* the reaction MoO2Cl2* → MoO2Cl* + Cl* on Si-terminated tetragonal MoSi2(112) precovered with 4.0 N(CH3)2 per nm², 1.24 nm² cell: RPBE//rev-vdW-DF2 (remark: the saddle has no imaginary mode on a rigid slab; the surface itself rearranges; any barrier to entering the layer is left out) energy of the activated complex relative to the reactant in the gas phase 0.08 eV
* AlI₃* → AlI₂* + I* on Cl-precovered, Al-terminated Al₃Ti(110) (10.0 Cl/nm²), A = 1.4 nm²: r2SCAN+rVV10//rev-vdW-DF2 (remark: the same calculation in rev-vdW-DF2 missed its lab check on clean surfaces' barriers; the layer has a lower arrangement that the search missed; the surface itself rearranges; may include the slab's own magnetism; may include a further rebuilding of the surface) energy of the activated complex relative to the reactant in the gas phase 0.46 eV
* conversion of adsorbed HCOOH to adsorbed HCOO plus adsorbed hydrogen on Ir(111) covered beforehand by 1.9 hfac per nm², 1.61 nm² cell, hfac: hexafluoroacetylacetonate: r2SCAN+rVV10//rev-vdW-DF2 (remark: the same calculation in rev-vdW-DF2 missed its lab check on clean surfaces' barriers; any barrier to entering the layer is left out) energy of the activated complex relative to the reactant in the gas phase -0.50 eV
* SiHCl₃(ads) → SiHCl₂(ads) + Cl(ads) on Si-terminated NbSi₂(101̄2) at an Cl precoverage of 9.1 nm⁻², A = 1.53 nm²: RPBE//rev-vdW-DF2 (remark: the layer has a lower arrangement that the search missed; the surface itself rearranges; counts from the reactant's rearranged layer; the top may be too high, as its layer is in a higher form than the reactant's; the search may have missed a lower arrangement of the layer; may include a further rebuilding of the surface) energy of the activated complex relative to the reactant in the gas phase 3.61 eV
* reaction Ru(acac)2(CO)2* → Ru(CH3C(O)CHC(CH2)O)(acac)(CO)2* + H* on Ru(10-15) precovered with 1.2 acac per nm², 1.69 nm² cell, acac: acetylacetonate: optB88-vdW//rev-vdW-DF2 (remark: the same calculation in rev-vdW-DF2 missed its lab check on clean surfaces' barriers; any barrier to entering the layer is left out) energy of the activated complex relative to the reactant in the gas phase -2.70 eV
* RuH₂(PF₃)₄(ads) → RuH(PF₃)₄(ads) + H(ads) on Al-terminated RuAl(100) at an H precoverage of 13.6 nm⁻², A = 1.61 nm²: r2SCAN+rVV10//rev-vdW-DF2 (remark: the same calculation in rev-vdW-DF2 missed its lab check on clean surfaces' barriers; any barrier to entering the layer is left out; only an estimate, as no saddle converged) energy of the activated complex relative to the reactant in the gas phase -1.22 eV
* HCHO* → CH₂* + O* on Mo(110) precovered with 2.9 (CH₃)₃CN/nm², A = 1.75 nm²: optB88-vdW//rev-vdW-DF2 (remark: the same calculation in rev-vdW-DF2 missed its lab check on clean surfaces' barriers; any barrier to entering the layer is left out) energy of the activated complex relative to the reactant in the gas phase -1.68 eV
* reaction Rh(EtCp)(cod)* → Rh(cyclo[C(CHCH3)CHCHCHCH])(cod)* + H* on Rh(211) precovered with 1.1 (EtCp) per nm², 1.78 nm² cell, cod: 1,5-cyclooctadiene: RPBE//rev-vdW-DF2 energy of the activated complex relative to the reactant in the gas phase 2.48 eV, coverage-induced shift of the transition-state energy from its clean-surface value, both relative to the gas phase 1.45 eV
* reaction Cu(P(CH3)3)(Cp)* → Cu(Cp)* + P(CH3)3* on Al-terminated θ-CuAl2(001) precovered with 15.9 Al per nm², A = 1.83 nm²: rev-vdW-DF2 (remark: this method missed its lab check on clean surfaces' barriers) energy of the activated complex relative to the reactant in the gas phase -1.52 eV, coverage-induced shift of the transition-state energy from its clean-surface value, both relative to the gas phase -0.10 eV
* the reaction MoCl4* → MoCl3* + Cl* on Si-terminated Mo3Si(110) precovered with 7.4 Cl per nm², 1.35 nm² cell: RPBE//rev-vdW-DF2 (remark: the layer rearranges into a higher form than its reference, and a lower one may exist; any barrier to entering the layer is left out) energy of the activated complex relative to the reactant in the gas phase 2.54 eV
* the reaction SiH2F2* → SiHF2* + H* on Si-terminated ZrSi2(021) (axes c < a < b): RPBE//rev-vdW-DF2 (remark: DFT didn't follow the whole path) energy of the activated complex relative to the reactant in the gas phase 0.44 eV
* the reaction NiCp(NO)* → Ni(cyclo[CCHCHCHCH])(NO)* + H* on Si-terminated NiSi2(111) precovered with 7.8 Cl per nm², 1.15 nm² cell: r2SCAN+rVV10//rev-vdW-DF2 (remark: the same calculation in rev-vdW-DF2 missed its lab check on clean surfaces' barriers; the surface itself rearranges; the layer rearranges into a higher form than its reference, and a lower one may exist; any barrier to entering the layer is left out) energy of the activated complex relative to the reactant in the gas phase 1.98 eV
* TaF₅* → TaF₄* + F* on Ta-precovered, Si-terminated TaSi₂(101̄2) (17.7 Ta/nm²), A = 1.53 nm²: rev-vdW-DF2 (remark: this method missed its lab check on clean surfaces' barriers; the layer has a lower arrangement that the search missed; the surface itself rearranges; a lower path, on which other bonds change too, may exist) energy of the activated complex relative to the reactant in the gas phase -4.15 eV, coverage-induced shift of the transition-state energy from its clean-surface value, both relative to the gas phase -3.83 eV
* dissociation of adsorbed RhCl₃ into adsorbed RhCl₂ and adsorbed Cl on Si-terminated MnP-type RhSi(011) (axes b < a < c) precovered with 12.6 Si atoms/nm², A = 1.58 nm²: r2SCAN+rVV10//rev-vdW-DF2 (remark: the same calculation in rev-vdW-DF2 missed its lab check on clean surfaces' barriers; the surface itself rearranges; the layer rearranges into a higher form than its reference, and a lower one may exist; the search may have missed a lower arrangement of the layer; only an estimate, as no saddle converged) energy of the activated complex relative to the reactant in the gas phase -5.92 eV
* Al(CH₃)₂Cl* dissociation to Al(CH₃)Cl* + CH₃* on Ni-precovered NiAl(110) (Al/Ni termination, 22.4 Ni adatoms nm⁻²), A = 0.94 nm²: rev-vdW-DF2 (remark: this method missed its lab check on clean surfaces' barriers; the surface itself rearranges) energy of the activated complex relative to the reactant in the gas phase -2.22 eV, coverage-induced shift of the transition-state energy from its clean-surface value, both relative to the gas phase -1.34 eV
* elementary step CH₄* → CH₃* + H* on the F-precovered (10.2 per nm²) Si-terminated IrSi(011) surface, axes b < a < c, A = 1.57 nm²: RPBE//rev-vdW-DF2 (remark: the layer has a lower arrangement that the search missed; the surface itself rearranges; the layer rearranges into a lower form than its reference; the search may have missed a lower arrangement of the layer; may include a further rebuilding of the surface; a reactant or product has no intact minimum) energy of the activated complex relative to the reactant in the gas phase 1.68 eV, coverage-induced shift of the transition-state energy from its clean-surface value, both relative to the gas phase 0.33 eV